Simulation summary

PdAgO2 (Pmmm) / HSE06 (remark: without LO-TO splitting) / highest-frequency Γ mode without LO–TO splitting: 561 cm^-1
MgHg2Zn5Te8 (P3m1) / r²SCAN (remark: without LO-TO splitting) / highest-frequency Γ mode without LO–TO splitting: 284 cm^-1
VWSi2 (P-6m2, #187) / BEEF-vdW (remark: without LO-TO splitting) / highest-frequency Γ mode without LO–TO splitting: 435 cm^-1
Co3Si (Pm-3m, #221) / PBEsol (remark: without LO-TO splitting) / highest-frequency Γ mode without LO–TO splitting: 355 cm^-1
ScCuTe2 (R3m, #160) / r²SCAN (remark: without LO-TO splitting) / highest-frequency Γ mode without LO–TO splitting: 290 cm^-1
GaZn2Rh6Hf3 (Immm, #71), at 15 gigapascals / PBEsol (remark: without LO-TO splitting) / highest-frequency Γ mode without LO–TO splitting: 240 cm^-1
SnPb7S8 (P4/mmm, #123) / PET-OMat-S (machine-learned potential) (remark: without LO-TO splitting) / highest-frequency Γ mode without LO–TO splitting: 210 cm^-1
SnAu2Ba2 (Immm, #71), biaxially strained by +1.5% in the (100) plane / r²SCAN (remark: without LO-TO splitting) / highest-frequency Γ mode without LO–TO splitting: 99 cm^-1